DFT results

MACE-MPA-0 (machine-learned potential) gives ordered LaAuAl$_{0.5}$In$_{0.5}$Ga$_2$ (Pmm2) a heat of formation of -0.6 eV/atom.